Formula, Symmetry, Case, Functional, Remark, Result
aqueous cleavage of the Si-H bond of Si(OSiH3)(SiH3)2-H (a cluster model of silicon's native oxide) by acid hydrolysis with H3O⁺, -, "direct mechanism with no adduct intermediate, 3 additional explicit waters, etchant concentration 1 mol/L", PBE0-D3(BJ)/SMD//B3LYP-D4, "this method missed its lab check; the change with temperature is unreliable; a structure keeps a stray imaginary mode; probably too high, as the hydronium must stay beside the bond", base-10 logarithm of the per-bond Eyring rate in s⁻¹ at 80 °C and an etchant concentration of 1 mol L⁻¹ -6.6; base-10 logarithm of the per-bond Eyring rate in s⁻¹ at 160 °C and an etchant concentration of 1 mol L⁻¹ -4.9
amorphous In-Zn-O with In:Zn = 1:1, -, "O atom (bonded to 1 In and 2 Zn; to 2 In and 2 Zn without the defect; 3.62 Å from the defect) at interstitial H (charge -1; as H on metal; nearest metals In at 1.9 Å, Zn at 2.0 Å, In at 2.2 Å, In at 3.0 Å and In at 3.4 Å)", HSE06 on r2SCAN geometries, such values missed their lab check; a learned potential made the glass; usually not the lowest form at this charge; includes a lasting rearrangement of the glass, C_Q (e²qQ/h) of ¹⁷O -2.33 MHz
the reaction SiH3CH3* → SiH2CH3* + H* on Ni/Si-terminated NiSi(111) precovered with 1.9 dmap per nm², -, "1.54 nm² cell, dmap: 1-dimethylamino-2-propoxide", RPBE//rev-vdW-DF2, not checked against measurements; an adsorbed state may be short-lived; the layer rearranges into a lower form than its reference; the layer has a lower arrangement that the search missed, "surface reaction energy ΔE, each adsorbate in its own cell -1.27 eV"
bare β-Si3N4(10-10), -, "C atom (in C6H6N; bonded to H and 2 C; one of 4 alike) of reacted aniline (split into C6H6N (on Si) and H (on N)), coverage 0.76 per nm²", r2SCAN ΔSCF on r2SCAN+rVV10 geometries, not checked against measurements; other products may be lower, "initial-state part of the C 1s shift (relative to C bonded to H and 2 C in gaseous aniline, a weighted mean over 5 such atoms) 2.26 eV"
bare Pd(111) substrate, -, "ordered monolayer of the phosphonic acid C18H39O3P (R-PO(OH)2 → RPO3H* + ½ H2, R = octadecyl), 3.81 molecules/nm², 1 per cell", rev-vdW-DF2, this kind of calculation missed its lab check; r2SCAN+rVV10's magnetism here may be an artefact, "SAM thickness (uncoated surface's top atom to molecules' top atom, H atoms excluded) 18.1 Å"
HfZrO4, Pc, "Sc on Hf's site next to interstitial H, polar orthorhombic phase, Hf and Zr in alternate (001) planes, charge -1, spin 1/2, about C1 symmetry, nucleus: O with 2 Hf at 2.11 to 2.27 Å and 2 Zr at 2.14 to 2.23 Å, 2.23 Å from the atom with the most spin", r2SCAN on HSE06 geometries, "this charge is never the stable one; the sign means little, as η is near 1", e²qQ/h for ¹⁷O -1.15 MHz
polar orthorhombic (Pca21) ZrO₂ with Mg on 6.25% of the cation sites and W on 6.25% of the cation sites, -, "stress-free cell, one SQS of composition Zr₂₈Mg₂W₂O₆₄, uniform +P to -P reversal, polar ↔ spacer layers", DFT-r2SCAN, the same calculation in r2SCAN+rVV10 missed its lab check; another path to the same state is lower; real films switch at far lower fields, "forward-switching intrinsic E_c, from the steepest gradient of the energy–polarization path 7.7 MV/cm; intrinsic E_c from the steepest slope of the path (backward) 7.1 MV/cm"
clean (110) surface of tungsten, -, "one impact of a neutral 35 eV Ar atom, incident along the normal, aimed at a point 0.1 Å from the middle of the widest gap between the top atoms, trajectory axis 1.57 Å from a surface-top W and 1.73 Å from another surface-top W, slab temperature 0 K, at maximum force on the projectile", PBEsol on r2SCAN geometries, "not checked against measurements; one trajectory, not a mean", potential energy change ΔE_pot from the resting slab and far-off projectile 14.98 eV
H/Ge(110) at a coverage of one H on every top-layer Ge atom, -, "etch step (*Ge)(*GeH)2GeH + Br(g) → (*Ge)(*GeH)2Ge• + HBr(g) (Br• taking H), computational cell spanning 1.36 nm² in the surface plane", r2SCAN+rVV10, not checked against measurements; other bonds change too, desorption energy of the gas-phase product 0.29 eV
RuAl (ruthenium aluminide), Pm-3m, "W diffusing by the vacancy mechanism, W substituting for Ru together with an Ru vacancy as the initial state, whose lowest-energy solute-vacancy complex places W on an Al site", PBEsol on r2SCAN geometries, not checked against measurements; an upper bound; activation energies built on it missed their lab check, "barrier to long-range 3D migration 2.78 eV; maximum saddle-point energy of the dopant-moving jumps, with the lowest dopant–vacancy pair as zero 2.36 eV"
wurtzite ZnO(10-10) bearing 11.9 F per nm² after fluorination, -, "surface Zn atom (bonded to 3 F and O, and to Cl of the adsorbate; 1.4 Å below the adsorbate-free surface's top heavy atom) beside intact adsorbed HfCl4, coverage 0.75 × 10¹⁴ cm⁻²", PBEsol ΔSCF on r2SCAN+rVV10 geometries, "its lab check passed, but had no case like this; the surface is metastable, as it has a lower form; its calibration, in a metal, may not carry over; at best metastable, as a reacted form is lower; a bond of the surface opens", "Zn 2p3/2 BE (vs. E_vac of the adsorbate-free surface, one-point calibration to experiment) 1028.08 eV"
Nb on Se's site in free-standing monolayer 2H-MoSe2, -, -, DFT-HSE06, such values missed their lab check, "(+/0) thermodynamic transition level above the valence band edge 0.87 eV; (+/0) thermodynamic transition level below the conduction band edge 1.10 eV; Fermi-level position of the +1/0 charge-state transition, with the vacuum level as zero -4.85 eV"
WSi₂ (tungsten disilicide), I4/mmm, "rhenium impurity atoms dissolved, element-rich limits at μ_i = μ_i(pure element) or where a vacancy formation energy reaches zero, other compounds neglected", RPBE on r2SCAN geometries, the same calculation in r2SCAN missed its lab check; may not be converged with the cell's size; this route is in doubt, "equilibrium activation energy for diffusion by the W vacancy mechanism, relative to its most stable site (W-rich limit) 9.25 eV; equilibrium activation energy for diffusion by the W vacancy mechanism, relative to its most stable site (Si-rich limit) 8.34 eV"
amorphous In-Ga-Zn oxide (In:Ga:Zn = 1:1:4), -, "O atom (bonded to 1 In, 1 Ga and 1 Zn; 2.72 Å from the defect) at an O vacancy with one H 3.0 Å away (charge -1; as H on metal; the missing O was bonded to 1 In and 2 Zn; the metals nearest to the vacant site are In at 1.5 Å, Zn at 1.7 Å, Zn at 2.6 Å, Ga at 3.1 Å and Zn at 3.1 Å)", LAK on r2SCAN geometries, "such values missed their lab check; a learned potential made the glass; metals trap two of the electrons, and in HSE06 such forms are almost never as stable as charge +1; the sign means little, as η is near 1", C_Q (e²qQ/h) of ¹⁷O 4.72 MHz
Sr adatom on free-standing 1H-phase MoS₂ monolayer with three missing S columns about a single ring, -, -, RPBE on r2SCAN+rVV10 geometries, the same calculation in r2SCAN+rVV10 missed its lab check; a lower state that displaces an atom of the sheet isn't counted, depth of the deepest binding site below the free-atom energy (positive if bound) 3.99 eV; energy change from an adatom on the pristine sheet to the most stable site -3.29 eV
layered hexagonal (held flat) GaN with Be on 8.33% of the cation sites and Hf on 8.33% of the cation sites, -, "stress-free, one quasi-random Ga40Be4Hf4N48 cell", HSE06 on r2SCAN+rVV10 geometries, this method missed its lab check, theoretical energy gap (counting any defect levels) 2.66 eV